Computed values

| Formula | Space group | Theory | Density of states within about 0.4 eV of the Fermi level [states/eV per atom] |
|---|---|---|---|
| Ba3NbSn2O9 | P-3m1 | HISS | 0.176 |